DFT results

compound  symmetry  theory  remark  Ca2MgS3–Ca2MgTe3 mixing energy (Immm endmembers as reference) [meV atom⁻¹]
Ca2MgTeS2  C2/c  HSE06  doubtful: the cell and its end members may not have kept one structure  56.09